Calculated properties

PET-OMat-S (machine-learned potential) run on orthorhombic C1 Ge3 Si2 Sn2 (space group Amm2, No. 38) (remark: without LO-TO splitting) finished: top zone-centre optical mode = 601 1/cm